crystal  symmetry  system  functional  result
PbSnSe2  P1  -  GGA-PBEsol  a 4.254 angstrom; b lattice parameter 7.367 angstrom; lattice constant c 11.27 angstrom
SiSn  R3m  P substituting for Si (next to 4 Sn), 25% P  GGA-PBE  a 4.048 angstrom; lattice constant c 50.25 angstrom; mean dopant-site bond length (CN = 4) 2.632 angstrom; change in cell volume per atom 6.579 %
In<sub>4</sub>BaSi<sub>3</sub>  #123  substitutional germanium impurity at the silicon site (8-fold site), 8.33% Ge doping  GGA-PBE  a 4.766 angstrom; lattice constant c 9.344 angstrom; mean dopant-site bond length (CN = 8) 2.981 angstrom; change in cell volume per atom 0.524 %
Bi<sub>3</sub>Se<sub>4</sub>  #166  substitutional sulfur impurity at the selenium site (6-fold site), 6.25% S doping  PBE+D3(BJ)  a 4.316 angstrom; lattice constant c 36.67 angstrom; mean dopant-site bond length (CN = 6) 3.005 angstrom; change in cell volume per atom -0.516 %
ordered AlSe<sub>0.625</sub>S<sub>0.375</sub>  #6  substitutional cadmium impurity at the aluminum site (site 7 of 8), site fraction 1/16  PBE+D3(BJ)  a 6.394 angstrom; b lattice parameter 3.693 angstrom; lattice constant c 15.89 angstrom; mean dopant-site bond length (CN = 4) 2.612 angstrom; change in cell volume per atom -0.153 %
ordered AlAs<sub>0.2</sub>P<sub>0.8</sub>  #8  -  GGA-PBEsol  a 6.750 angstrom; b lattice parameter 3.910 angstrom; lattice constant c 16.07 angstrom; crystal density 2.639 g/cm³; mean nearest-neighbour (NN) spacing 2.377 angstrom; average distance from P to its 4 nearest neighbors 2.380 angstrom
Al<sub>3</sub>InP<sub>2</sub>As<sub>2</sub>  #6  substitutional sulfur impurity at the phosphorus site (next to 3 Al and 1 In), biaxially strained by +2.4% in (001) (hexagonal {0001}), doped at 1 in 8  GGA-PBE  a 6.942 angstrom; b lattice parameter 4.143 angstrom; lattice constant c 7.171 angstrom; mean dopant-site bond length (CN = 4) 2.559 angstrom; change in cell volume per atom -0.444 %
Fe<sub>7</sub>MnN<sub>2</sub>  #123  -  GGA-PBE  a 3.810 angstrom; lattice constant c 7.576 angstrom